First-principles data

Formula & Symmetry & Functional & Bulk modulus [GPa] \\
\hline
copper ditelluride (CuTe$_2$) & Pa-3 & r2SCAN & 54 \\
ZnBe$_2$S$_3$ & Fdd2 & r2SCAN & 90 \\
YCd$_2$Sn & P4/mmm & r2SCAN & 65 \\
Tb2CrSbO7 & Imma & r²SCAN+U & 196 \\
TiNbAl6 & P4/mmm & r2SCAN & 126 \\
Ca$_2$NdNbO$_6$ & P2$_1$/c & r2SCAN & 141 \\
RbBa$_2$Ta$_3$O$_{10}$ & P4/mmm & r²SCAN+rVV10 & 108 \\
La4Sb3Cl & I4/mmm & r²SCAN+rVV10 & 57 \\